r²SCAN predicts that Cu6Ga6Sn [Immm] has an absorptive part of the interband relative permittivity at 3 eV of 12 and an absorptive part of the interband relative permittivity at 5 eV of 5.9.

r²SCAN+U shifted to the HSE06 gap gives Co2Ti3W(PO4)6 [#146] a long-wavelength refractive index of 1.98, an optical dielectric constant of 3.93, a n at 589 nm of 1.57, a double refraction at long wavelengths of 0.317, a Δn(589 nm) of 1.173 and an energy at which direct absorption first reaches 1 per micrometre of 1.19 eV.

r²SCAN+U gives Na2NiSnF8 [Cmmm] an E_f of -2.72 eV per atom.

r²SCAN gives Y3AgAl3Ge2 [#189] an atomic volume of 20.4 Å³/atom.

r²SCAN gives Ti6GaC [R-3] an incompressibility of 128 GPa.

r²SCAN+rVV10 gives SrAgBi2 [#129] a wavelength of the reflectance dip of 510 nm and a reflectivity at the dip of 21 %.

r²SCAN predicts that Ti4InC2 [#166] has an EFG tensor eigenvalue Vzz for In of -24.7 ×10²¹ V/m², a η of the EFG at In of 0.00, an absolute value of eQV_zz/h at the indium nucleus of 460 MHz, a highest In NQR frequency of 76.7 MHz, an EFG tensor eigenvalue Vzz for C of 0.19 ×10²¹ V/m² and a η of the EFG at C of 0.00.

r²SCAN gives the 193Ir Mössbauer spectrum of Co4IrS8 [C2/m] an Ir isomer shift δ (vs. Ir metal) of -0.88 mm/s.

r²SCAN+U gives FeTaO4 [C2/m] an elastic tensor component C11 of 269 GPa, an elastic tensor component C12 of 139 GPa, an elastic tensor component C13 of 128 GPa, an elastic tensor component C22 of 353 GPa, an elastic tensor component C23 of 103 GPa and an elastic tensor component C33 of 334 GPa.

r²SCAN+U shifted to the HSE06 gap predicts that bavsiite (BaVSi2O7) has an energy at which direct absorption first reaches 1 per micrometre of 4.31 eV, a theoretical onset–gap separation (E_onset − E_gap) of 0.12 eV, an energy at which direct absorption first reaches 10 per micrometre of 6.57 eV, a direct absorption coefficient at 589 nm of 0.00 per μm and an ideal solar cell efficiency η (thickness L = 0.5 μm, direct absorption) of 0.0 %.

r²SCAN+rVV10 gives TaNbCTe2 [#156] an incompressibility of 63 GPa.

r²SCAN predicts that La2CuZnO6 [#148] has an incompressibility of 165 GPa.

r²SCAN gives Ba4Ag2Zn [#139] an absorptive part of the interband relative permittivity at 3 eV of 7.0 and an absorptive part of the interband relative permittivity at 5 eV of 3.1.

HSE gives SnSbO2Br [#63] a theoretical min. direct gap of 2.64 eV, a bandgap calculated with spin–orbit coupling (SOC) of 2.21 eV and a theoretical direct band gap with SOC of 2.61 eV.

r²SCAN+rVV10 gives Ba8As4Br3Cl [#166] an EFG tensor eigenvalue Vzz for Br of -3.00 ×10²¹ V/m², a η of the EFG at Br of 0.10, an absolute value of eQV_zz/h at the bromine nucleus of 22.4 MHz, a highest Br NQR frequency of 11.2 MHz, an EFG tensor eigenvalue Vzz for Cl of -1.09 ×10²¹ V/m² and a η of the EFG at Cl of 0.00.

r²SCAN predicts that Sr4PtAg [#123] has an occupation n_5d per Pt atom of 9.6, an occupied Pt 5d band center relative to the Fermi level of -3.01 eV, an occupation n_4d per Ag atom of 9.9 and an occupied Ag 4d band center relative to the Fermi level of -5.29 eV.